Simulation summary

- Ca3Al2N4 (No. 15), point defect H_i: r2SCAN+rVV10, against HSE06's band edges formation energy of interstitial H⁺ at the valence-band top -0.82 eV
- Sr2CdWO6 (P21/c): r2SCAN+rVV10 density 6.97 g/cm³, energy above competing phases -10 meV/atom, cohesive energy 5.76 eV/atom
- Hf3Co2Zn3 (No. 63): r2SCAN density 10.98 g/cm³, energy above competing phases 181 meV/atom, cohesive energy 4.27 eV/atom, states at Fermi level 0.63 per eV per atom
- Pd4Cu5Al (No. 2): r2SCAN bulk modulus 171 GPa
- ScNb2O6 (No. 136): r2SCAN volume 12 Å³ per atom
- Mo6GeSi (No. 200): r2SCAN shear modulus 135 GPa, Young's modulus 345 GPa
- Ti2GeSi3 (No. 59): revTPSS calculated band gap 0.0 eV
- ZrFeAl (Amm2), (100) surface: r2SCAN adsorption energy of F by r2SCAN -1.994 eV